[DD-PBE0 on HSE06 geometries] HfO2 [Pca21], Si_Hf–Ta_Hf pair, charge -2, spin 1/2, about C1 symmetry, nucleus: Si with 3 O at 1.75 to 1.83 Å, part of the defect, 3.6 Å from the atom with the most spin (remark: the electron may be partly the host's own; the isotropic part lacks core polarization): isotropic hyperfine interaction with the ²⁹Si nucleus = 3.06 MHz, axial component b of the ²⁹Si hyperfine tensor (A∥ = a + 2b) = -0.32 MHz
[r2SCAN+rVV10] hydroxyl-covered monoclinic ZrO2(-111) with a bridging OH density of 4.5 × 10¹⁴ cm⁻², surface O atom (bonded to H and 2 Zr, and to Co of the adsorbate; donating an H bond to O; 0.3 Å below the adsorbate-free surface's top heavy atom) beside reacted dicobalt hexacarbonyl tert-butylacetylene (rearranged), surface concentration Γ = 0.75 nm⁻² (remark: other products may be lower): O–H bond length = 0.98 Å, minimum O–Zr bond length = 2.24 Å, maximum bond distance r_max(O–Zr) = 2.39 Å, interatomic distance of the O-Co bond (substrate to adsorbate) = 2.02 Å, d(H···O) of the donated H-bond = 1.90 Å